Computed values

At the GGA-PBEsol level, PbAl2ZrO6 [R32, No. 155] shows a calculated min. direct gap of 2.797 eV.
According to GGA-PBEsol, NaLi2LuP2 [P-3m1, No. 164] has a ΘD (elastic) of 400.6 K.
At the r²SCAN level, Mg3In2O6 [R3m, No. 160] shows an elastic stiffness coefficient c33 of 193.8 GPa, an elastic stiffness coefficient c44 of 55.69 GPa, a ν_VRH of 0.332, an aggregate compressional wave velocity VP of 6.581 km/s, an isotropic aggregate VS of 3.300 km/s and a ΘD (elastic) of 471.7 K.
At the r²SCAN level, CsRbAgAs [P21/m, No. 11] (constrained to the CsRbAgSb lattice) shows an electron effective mass m* of 0.25 m_0.
At the DD-RSH-CAM level, C14H8S2 [P21/c, No. 14] shows a calculated VBM–CBM gap of 4.56 eV.
At the GGA-PBEsol level, CsCl-type RhIn (-1.5% biaxial strain parallel to (001)) (remark: doubtful) shows a strain energy Es of -5.017 meV atom⁻¹.
At the HSE level, MgZnSeTe [Pmm2] shows a calculated min. direct gap of 2.230 eV.
According to HSE, CaScSb2 [I4/mmm, No. 139] has a density of states within about 0.2 eV of the Fermi energy of 0.581 states/eV per atom.
At the r²SCAN level, CsMnFeO6 [P-31m, No. 162] (constrained to the CsMnOsO6 lattice) shows an average nearest-neighbor distance of 1.997 Å and an average distance from the Fe site to its 6 nearest neighbors of 1.865 Å.
At the revTPSS level, WRu4 [I4/m] (on the lattice of WAl4) shows a density of states within about 0.2 eV of the Fermi energy of 1.203 states/eV per atom.
At the SCAN+rVV10 level, wolframite-type GaTaO4 shows a strong-absorption onset (α = 10 μm⁻¹) of 4.659 eV, a R(589 nm) of 14.76 %, a refractive index at 589 nm of 2.248, an absorption index k at 589 nm of 0.000, a refractive index at 193 nm of 2.125 and an absorption index k at 193 nm of 1.300.
At the r²SCAN level, WNi2 [I4/mmm, No. 139] (constrained to the NbNi2 lattice) shows an elastic stiffness coefficient c44 of 77.61 GPa.